At the r²SCAN+rVV10 level, Cd₂ZnTe₂Se (P3m1) (temperature: 300) shows a highest principal lattice thermal conductivity (LTC) at 300 K from an r2SCAN phonon BTE calculation of 4.19 W/m-K, a direction-averaged phonon thermal conductivity of the isotopically pure crystal at 300 K from the Boltzmann transport equation with r2SCAN of 3.96 W/m-K, a r2SCAN BTE 4ph share of heat-carrying phonon scattering at T = 300 K of 24.6 %, a Λ at κ_cum/κ_L = 0.5 (r2SCAN phonon BTE, 300 K) of 82.0 nm, an aa component of the lattice thermal conductivity tensor at 300 K (BTE with r2SCAN force constants) of 4.19 W/m-K and a κ_L along b at 300 K (r2SCAN, phonon BTE) of 4.19 W/m-K. According to r2SCAN, BeSnAsP (Cc) has a highest principal lattice thermal conductivity (LTC) at 300 K from an r2SCAN phonon BTE calculation of 29.37 W/m-K. At the r²SCAN+rVV10 level, ordered Mg₀.₇₅Zn₀.₂₅O (Pm3̄m) shows a highest principal lattice thermal conductivity (LTC) at 300 K from an r2SCAN phonon BTE calculation of 25.02 W/m-K. According to r2SCAN, ordered In₀.₅Ga₀.₅AlO₃ (C2/c) has a highest principal lattice thermal conductivity (LTC) at 300 K from an r2SCAN phonon BTE calculation of 7.68 W/m-K. According to r2SCAN, scheelite NaReO₄ has a highest principal lattice thermal conductivity (LTC) at 300 K from an r2SCAN phonon BTE calculation of 0.93 W/m-K. At the r2SCAN level, Cu2InAlTe4 (I-4) shows a highest principal lattice thermal conductivity (LTC) at 300 K from an r2SCAN phonon BTE calculation of 7.61 W/m-K. At the r2SCAN level, scheelite-type SrZnF₄ shows a highest principal lattice thermal conductivity (LTC) at 300 K from an r2SCAN phonon BTE calculation of 1.96 W/m-K. At the r2SCAN level, BiAlO₃ (Pcca) shows a highest principal lattice thermal conductivity (LTC) at 300 K from an r2SCAN phonon BTE calculation of 5.85 W/m-K. According to r2SCAN, Sc₄In₂O₉ (P3̄c1) has a highest principal lattice thermal conductivity (LTC) at 300 K from an r2SCAN phonon BTE calculation of 10.00 W/m-K. According to r²SCAN+rVV10, BaCa₂Sb₂ (P3̄m1) has a highest principal lattice thermal conductivity (LTC) at 300 K from an r2SCAN phonon BTE calculation of 3.63 W/m-K. At the r²SCAN+rVV10 level, ordered AgGaTe₀.₅Se₁.₅ (C2) shows a highest principal lattice thermal conductivity (LTC) at 300 K from an r2SCAN phonon BTE calculation of 0.71 W/m-K. According to r²SCAN+rVV10, InAsSe (Pnma) (temperature: 300) has a highest principal lattice thermal conductivity (LTC) at 300 K from an r2SCAN phonon BTE calculation of 9.69 W/m-K, a direction-averaged phonon thermal conductivity of the isotopically pure crystal at 300 K from the Boltzmann transport equation with r2SCAN of 4.62 W/m-K, a r2SCAN BTE 4ph share of heat-carrying phonon scattering at T = 300 K of 12.2 %, a Λ at κ_cum/κ_L = 0.5 (r2SCAN phonon BTE, 300 K) of 34.6 nm, an aa component of the lattice thermal conductivity tensor at 300 K (BTE with r2SCAN force constants) of 2.29 W/m-K and a κ_L along b at 300 K (r2SCAN, phonon BTE) of 9.69 W/m-K. According to r2SCAN, Ag₃TaS₄ (P4̄3m) has a highest principal lattice thermal conductivity (LTC) at 300 K from an r2SCAN phonon BTE calculation of 2.18 W/m-K and a fraction of bulk lattice thermal conductivity retained at a grain size of 50 nm at 300 K (r2SCAN) of 43.1 %. According to r²SCAN+rVV10, ZnSiSb₂ (I4̄2d) has a highest principal lattice thermal conductivity (LTC) at 300 K from an r2SCAN phonon BTE calculation of 21.78 W/m-K. According to r²SCAN+rVV10, ordered CuTe₀.₅Se₁.₅ (Cc) has a highest principal lattice thermal conductivity (LTC) at 300 K from an r2SCAN phonon BTE calculation of 1.15 W/m-K. According to r2SCAN, BaTa₂O₆ (Cmcm) has a highest principal lattice thermal conductivity (LTC) at 300 K from an r2SCAN phonon BTE calculation of 5.62 W/m-K. At the r²SCAN+rVV10 level, PtSiSb (Pbca) shows a highest principal lattice thermal conductivity (LTC) at 300 K from an r2SCAN phonon BTE calculation of 21.21 W/m-K. According to r2SCAN, TmAgTe₂ (P4̄2₁m) has a highest principal lattice thermal conductivity (LTC) at 300 K from an r2SCAN phonon BTE calculation of 1.12 W/m-K. At the r2SCAN level, RuSi2 (Cmce) shows a highest principal lattice thermal conductivity (LTC) at 300 K from an r2SCAN phonon BTE calculation of 21.38 W/m-K and a relative increase in r²SCAN κ_lat at T = 300 K on removing phonon-isotope scattering of 5.49 %. According to r2SCAN, Mg₂NiTa₂O₈ (C2/m) (temperature: 300, grain: 50) (remark: without scattering by spins) has a highest principal lattice thermal conductivity (LTC) at 300 K from an r2SCAN phonon BTE calculation of 18.37 W/m-K, a direction-averaged phonon thermal conductivity of the isotopically pure crystal at 300 K from the Boltzmann transport equation with r2SCAN of 10.69 W/m-K, an aa component of the lattice thermal conductivity tensor at 300 K (BTE with r2SCAN force constants) of 5.14 W/m-K, a κ_L along b at 300 K (r2SCAN, phonon BTE) of 18.37 W/m-K and a c-axis phonon thermal conductivity κ_ph at T = 300 K (Boltzmann transport equation, r²SCAN meta-GGA) of 7.72 W/m-K. At the r²SCAN+rVV10 level, MgCd₂Se₃ (Cmc2₁) (temperature: 300) shows a highest principal lattice thermal conductivity (LTC) at 300 K from an r2SCAN phonon BTE calculation of 4.08 W/m-K, a direction-averaged phonon thermal conductivity of the isotopically pure crystal at 300 K from the Boltzmann transport equation with r2SCAN of 3.79 W/m-K, a r2SCAN BTE 4ph share of heat-carrying phonon scattering at T = 300 K of 22.2 %, a Λ at κ_cum/κ_L = 0.5 (r2SCAN phonon BTE, 300 K) of 114.2 nm, an aa component of the lattice thermal conductivity tensor at 300 K (BTE with r2SCAN force constants) of 3.53 W/m-K and a κ_L along b at 300 K (r2SCAN, phonon BTE) of 3.58 W/m-K. At the r2SCAN level, ScAlCO (R-3m) (temperature: 300) shows a highest principal lattice thermal conductivity (LTC) at 300 K from an r2SCAN phonon BTE calculation of 17.38 W/m-K, a direction-averaged phonon thermal conductivity of the isotopically pure crystal at 300 K from the Boltzmann transport equation with r2SCAN of 17.20 W/m-K, a r2SCAN BTE 4ph share of heat-carrying phonon scattering at T = 300 K of 5.1 %, a Λ at κ_cum/κ_L = 0.5 (r2SCAN phonon BTE, 300 K) of 66.1 nm, an aa component of the lattice thermal conductivity tensor at 300 K (BTE with r2SCAN force constants) of 17.38 W/m-K and a κ_L along b at 300 K (r2SCAN, phonon BTE) of 17.38 W/m-K. According to r2SCAN, Mg2ZnO3 (P-3m1) has a highest principal lattice thermal conductivity (LTC) at 300 K from an r2SCAN phonon BTE calculation of 14.30 W/m-K. According to r2SCAN, AgZn₂GaS₄ (I4̄2m) has a highest principal lattice thermal conductivity (LTC) at 300 K from an r2SCAN phonon BTE calculation of 5.08 W/m-K. At the r2SCAN level, CdHfO₃ (R3̄) (temperature: 300) shows a highest principal lattice thermal conductivity (LTC) at 300 K from an r2SCAN phonon BTE calculation of 7.52 W/m-K, a direction-averaged phonon thermal conductivity of the isotopically pure crystal at 300 K from the Boltzmann transport equation with r2SCAN of 7.04 W/m-K, a r2SCAN BTE 4ph share of heat-carrying phonon scattering at T = 300 K of 7.4 %, a Λ at κ_cum/κ_L = 0.5 (r2SCAN phonon BTE, 300 K) of 73.8 nm, an aa component of the lattice thermal conductivity tensor at 300 K (BTE with r2SCAN force constants) of 7.52 W/m-K and a κ_L along b at 300 K (r2SCAN, phonon BTE) of 7.52 W/m-K. At the r2SCAN level, CaCo2O4 (Pnma) shows a highest principal lattice thermal conductivity (LTC) at 300 K from an r2SCAN phonon BTE calculation of 49.36 W/m-K. At the r²SCAN+rVV10 level, BiCuPtS3 (P212121) shows a highest principal lattice thermal conductivity (LTC) at 300 K from an r2SCAN phonon BTE calculation of 3.55 W/m-K. According to r2SCAN, Mg₂GaSbO₆ (R3) (temperature: 300) has a highest principal lattice thermal conductivity (LTC) at 300 K from an r2SCAN phonon BTE calculation of 11.30 W/m-K, a direction-averaged phonon thermal conductivity of the isotopically pure crystal at 300 K from the Boltzmann transport equation with r2SCAN of 11.07 W/m-K, a r2SCAN BTE 4ph share of heat-carrying phonon scattering at T = 300 K of 3.3 %, a Λ at κ_cum/κ_L = 0.5 (r2SCAN phonon BTE, 300 K) of 65.9 nm, an aa component of the lattice thermal conductivity tensor at 300 K (BTE with r2SCAN force constants) of 11.30 W/m-K and a κ_L along b at 300 K (r2SCAN, phonon BTE) of 11.30 W/m-K. At the r²SCAN+rVV10 level, ZnSe2 (P-421m) (temperature: 300) shows a highest principal lattice thermal conductivity (LTC) at 300 K from an r2SCAN phonon BTE calculation of 4.85 W/m-K, a direction-averaged phonon thermal conductivity of the isotopically pure crystal at 300 K from the Boltzmann transport equation with r2SCAN of 3.83 W/m-K, a r2SCAN BTE 4ph share of heat-carrying phonon scattering at T = 300 K of 11.8 %, a Λ at κ_cum/κ_L = 0.5 (r2SCAN phonon BTE, 300 K) of 58.2 nm, an aa component of the lattice thermal conductivity tensor at 300 K (BTE with r2SCAN force constants) of 4.85 W/m-K and a κ_L along b at 300 K (r2SCAN, phonon BTE) of 4.85 W/m-K. According to r²SCAN+rVV10, ordered Ga₀.₅Al₀.₅Sb (P4̄m2) (temperature: 300) has a highest principal lattice thermal conductivity (LTC) at 300 K from an r2SCAN phonon BTE calculation of 43.42 W/m-K, a direction-averaged phonon thermal conductivity of the isotopically pure crystal at 300 K from the Boltzmann transport equation with r2SCAN of 42.86 W/m-K, a r2SCAN BTE 4ph share of heat-carrying phonon scattering at T = 300 K of 21.0 %, a Λ at κ_cum/κ_L = 0.5 (r2SCAN phonon BTE, 300 K) of 1115.9 nm, an aa component of the lattice thermal conductivity tensor at 300 K (BTE with r2SCAN force constants) of 43.42 W/m-K and a κ_L along b at 300 K (r2SCAN, phonon BTE) of 43.42 W/m-K. At the r²SCAN+rVV10 level, RbBi4Se7 (C2/m) shows a highest principal lattice thermal conductivity (LTC) at 300 K from an r2SCAN phonon BTE calculation of 1.17 W/m-K. At the r²SCAN+rVV10 level, chalcopyrite ZnGeSb₂ (I4̄2d) shows a highest principal lattice thermal conductivity (LTC) at 300 K from an r2SCAN phonon BTE calculation of 16.96 W/m-K.